Simulation summary

## Hf3ZrCN2 (R3m), (11-20) surface, 4.8 Å film
PBEsol results
surface energy per unit area: 2.76 J/m^2

## hexagonal NbCuSe2 (P63mc), (11-20) surface, 5.3 Å thick film
PBEsol results
surface energy per unit area: 0.87 J/m^2

## monoclinic Sr2PtZn (P21/m), (100) surface, 11.5 Å thick film
HISS results
remark: doubtful: it includes the strain energy of another functional's geometry
surface energy per unit area: 0.50 J/m^2

## BaAg2 (P6/mmm), (11-20) surface, 12.0 Å film
PBEsol results
surface energy per unit area: 0.70 J/m^2

## triclinic SnHgS2 (P-1), (010) surface, 10.4 Å thick film
r2SCAN+SOC results
remark: doubtful: it includes the strain energy of another functional's geometry
surface energy per unit area: 0.43 J/m^2

## orthorhombic Ta11Nb (Cmmm), (010) surface, 7.0 Å thick film
r²SCAN results
surface energy per unit area: 2.61 J/m^2

## HfZrB4 (P6/mmm), (11-20) surface, 9.4 Å film
r2SCAN+SOC results
remark: doubtful: it includes the strain energy of another functional's geometry
surface energy per unit area: 3.68 J/m^2

## FeCo3Pd3 (Imm2), (010) surface, 3.5 Å film
PET-OMat-S (machine-learned potential) results
surface energy per unit area: 1.91 J/m^2

## rhombohedral BaAuO2 (R-3m), (11-20) surface, 10.4 Å thick film
r²SCAN results
surface energy per unit area: 0.42 J/m^2

## monoclinic Cs4PtO4 (C2/m), (010) surface, 6.6 Å thick film
MACE-MPA-0 (machine-learned potential) results
surface energy per unit area: 0.25 J/m^2

## monoclinic InGa2As2Sb (Cm), (010) surface, 8.4 Å thick film
optPBE-vdW results
remark: doubtful: it includes the strain energy of another functional's geometry
surface energy per unit area: 0.56 J/m^2

## tetragonal Sc2RuBi (P4/mmm), (110) surface, 9.2 Å thick film
PBEsol results
surface energy per unit area: 1.30 J/m^2

## tetragonal BaAg3In (I4mm), (100) surface, 10.0 Å thick film
MS-PBEl results
remark: doubtful: it includes the strain energy of another functional's geometry
surface energy per unit area: 0.58 J/m^2

## tetragonal TiNi3Zn2 (P4/mmm), (110) surface, 7.7 Å thick film
LDA results
remark: doubtful: it includes the strain energy of another functional's geometry
surface energy per unit area: 2.49 J/m^2

## MgAg2TiSe4 (I-4), (100) surface, 11.8 Å film
PBEsol results
surface energy per unit area: 0.25 J/m^2

## tetragonal Sr2Ti2As2OF2 (I4/mmm), (100) surface, 6.0 Å thick film
LDA results
remark: doubtful: it includes the strain energy of another functional's geometry
surface energy per unit area: 1.41 J/m^2